Within TASK, CaNbO2 (R-3m, rhombohedral) is found to have a calculated band gap of 0.0 eV.